Calculated properties

Crystal; Symmetry; Theory; Result
Fr₂NaMnAs₂; Ibam, No. 72; r²SCAN+rVV10; "states at the Fermi level per eV per atom of its element (Mn 3d) 0.18; states at the Fermi level per eV per atom of its element (As 4s) 0.017; states at the Fermi level per eV per atom of its element (As 4p) 0.39"
MgHf4Te8; R-3m; r²SCAN+rVV10; "states at the Fermi level per eV per atom of its element (Hf 5d) 0.91; states at the Fermi level per eV per atom of its element (Te 5s) 0.007; states at the Fermi level per eV per atom of its element (Te 5p) 0.092"
Nb2PtSe6; C2/m; r²SCAN+rVV10; "states at the Fermi level per eV per atom of its element (Pt 5d) 0.090; states at the Fermi level per eV per atom of its element (Nb 4d) 0.84; states at the Fermi level per eV per atom of its element (Se 4p) 0.20"
SrLa₂Co; R3̄m, No. 166; r2SCAN; "states at the Fermi level per eV per atom of its element (Sr 4d) 0.82; states at the Fermi level per eV per atom of its element (La 5d) 0.65; states at the Fermi level per eV per atom of its element (La 4f) 0.056; states at the Fermi level per eV per atom of its element (Co 3d) 0.22"
Ba2Pd2Ga; R-3m; r²SCAN+rVV10; "states at the Fermi level per eV per atom of its element (Ba 5d) 0.65; states at the Fermi level per eV per atom of its element (Pd 4d) 0.16; states at the Fermi level per eV per atom of its element (Ga 4s) 0.058; states at the Fermi level per eV per atom of its element (Ga 4p) 0.63"
Ag₈SeS₂; C2/m, No. 12; r2SCAN; "states at the Fermi level per eV per atom of its element (Ag 4d) 0.042; states at the Fermi level per eV per atom of its element (Se 4p) 0.38; states at the Fermi level per eV per atom of its element (S 3p) 0.18"
HfRh; Pnma, No. 62; r2SCAN; "states at the Fermi level per eV per atom of its element (Hf 5d) 0.42; states at the Fermi level per eV per atom of its element (Rh 4d) 0.15"
Y6Sb2As3Te; C2/m; r²SCAN+rVV10; "states at the Fermi level per eV per atom of its element (Y 4d) 0.29; states at the Fermi level per eV per atom of its element (Sb 5s) 0.001; states at the Fermi level per eV per atom of its element (Sb 5p) 0.069; states at the Fermi level per eV per atom of its element (As 4s) 0.001; states at the Fermi level per eV per atom of its element (As 4p) 0.046; states at the Fermi level per eV per atom of its element (Te 5s) 0.001"
Ag₄Sn; I4/m, No. 87; r2SCAN; "states at the Fermi level per eV per atom of its element (Ag 4d) 0.045; states at the Fermi level per eV per atom of its element (Sn 5s) 0.056; states at the Fermi level per eV per atom of its element (Sn 5p) 0.57"
Ca₂Au₅Zn₄; Immm, No. 71; r2SCAN; "states at the Fermi level per eV per atom of its element (Ca 3d) 0.34; states at the Fermi level per eV per atom of its element (Au 5d) 0.074; states at the Fermi level per eV per atom of its element (Zn 3d) 0.006"
Ba₄EuPt₃O₁₂; C2/m, No. 12; r2SCAN; "states at the Fermi level per eV per atom of its element (Ba 5d) 0.036; states at the Fermi level per eV per atom of its element (Eu 5d) 0.014; states at the Fermi level per eV per atom of its element (Eu 4f) 0.89; states at the Fermi level per eV per atom of its element (Pt 5d) 0.56; states at the Fermi level per eV per atom of its element (O 2p) 0.22"
Ru₂Ir₃; C2/c, No. 15; r2SCAN; "states at the Fermi level per eV per atom of its element (Ru 4d) 0.98; states at the Fermi level per eV per atom of its element (Ir 5d) 0.82"
Ag₄Au₄Bi; I4/mmm, No. 139; r2SCAN; "states at the Fermi level per eV per atom of its element (Ag 4d) 0.048; states at the Fermi level per eV per atom of its element (Au 5d) 0.080; states at the Fermi level per eV per atom of its element (Bi 6s) 0.051; states at the Fermi level per eV per atom of its element (Bi 6p) 0.57"
GdNiSn; Pnma, No. 62; r2SCAN; "states at the Fermi level per eV per atom of its element (Gd 5d) 0.63; states at the Fermi level per eV per atom of its element (Gd 4f) 0.039; states at the Fermi level per eV per atom of its element (Ni 3d) 0.61; states at the Fermi level per eV per atom of its element (Sn 5s) 0.028; states at the Fermi level per eV per atom of its element (Sn 5p) 0.46"
Y4Ni3Al; Pmm2; r2SCAN; "states at the Fermi level per eV per atom of its element (Y 4d) 0.72; states at the Fermi level per eV per atom of its element (Ni 3d) 0.30; states at the Fermi level per eV per atom of its element (Al 3p) 0.57"
Sr₂Pd₆Sb₃; P6̄2m, No. 189; r2SCAN; "states at the Fermi level per eV per atom of its element (Sr 4d) 0.17; states at the Fermi level per eV per atom of its element (Pd 4d) 0.16; states at the Fermi level per eV per atom of its element (Sb 5s) 0.025; states at the Fermi level per eV per atom of its element (Sb 5p) 0.24"